Calculated properties

crystal & case & method & remark & adsorption energy (negative if bound) [eV] & change in adsorption energy from the clean surface (positive if weaker) [eV] \\
\hline
SiF4 adsorbed on Ru/Si-terminated CsCl-type RuSi(110) precovered with 3.1 Cl per nm² & surface cell area 0.97 nm² & RPBE//rev-vdW-DF2 & the same calculation in rev-vdW-DF2 missed its lab check on clean surfaces & 0.11 & 0.01 \\